Computed values

Within GGA-PBEsol, a (100) film of Ca2AgIn (about 10 Å thick ({110} on the underlying cubic axes), with Ba for the outermost Ca) is found to have an average distance from each atom to its closest neighbor of 3.115 Å, a separation of the outermost nuclei along the surface normal of 9.284 Å and a minimum distance d_min from a substitution site to any atom in the rest of the slab of 3.366 Å.